First-principles data

## Bi16TiO19(SO3)7 (P1, no. 1)
HSE06 results
ΔE_f: -1.3 eV atom⁻¹

## Ta3SI3Br4 (P3m1, no. 156)
rev-vdW-DF2 results
ΔE_f: -0.8 eV atom⁻¹